Calculated properties

| compound | space group | method | result |
|---|---|---|---|
| Sc4Se3SCl4 | Fmm2 | r2SCAN+rVV10 | energy of mixing from ScSCl and ScSeCl in the Pmmn structure 3.563 meV/atom |
| Sc2SeSCl2 | Pmm2 | LDA | energy of mixing from ScSCl and ScSeCl in the Pmmn structure 9.166 meV/atom; highest zone-centre vibration of the computed cell 342.7 cm⁻¹ |